Simulation summary

Q: What does r2SCAN give for CaCO3 (space group R3m)?
A: The magnetization M is 0.0 μ_B/atom.

Q: What does r2SCAN+rVV10 give for W2TiCoS6 (space group Pmmn, No. 59)?
A: The magnetization M is 0.0 μ_B/atom.